Computed values

[r2SCAN meta-GGA] MgTiPd2Al2 (No. 164): g(EF) = 0.58 per eV per atom